DFT results

lanthanum yttrium oxide (La11Y5O24) (C2), (001) slab, top layer LaO2, then Y2O2, LaO2 and LaO2, from the bulk band edges by HSE06 -> EA 0.8 eV
TlTbS2 (R-3m), (10-110) surface, ending in S over TlTb, from the bulk band edges by HSE06 (remark: 4f levels left out) -> EA 2.8 eV
cobalt indium titanium sulfide (CoInTiS3) (P21/m), (10-2) slab, top layer S (out of TiS), then Ti (out of TiS) and InS, from the bulk band edges by r2SCAN -> EA 4.6 eV
Bi2AsS2 (C2/m), (100) slab, top layer Bi, then S and As, from the bulk band edges by r2SCAN+rVV10 -> EA 4.5 eV
Mg3NF3 (Pm-3m), (110) surface, ending in half a plane of Mg2F2 over MgNF, from the bulk band edges by HSE06 -> EA -1.0 eV
titanium vanadium oxide (Ti3V2O9) (C2/c), (20-1) slab, top layer O, then TiO, O and V2O, from the bulk band edges by r2SCAN+U -> EA 4.7 eV
Al(IO3)3 (P63), (10-10) slab, top layer O, then O, I and O, from the bulk band edges by HSE06 -> EA 4.5 eV
lanthanum niobium oxide (LaNb3O9) (P21/m), (10-2) slab, top layer 2 O, then 2 O and LaO, from the bulk band edges by HSE06 -> EA 4.4 eV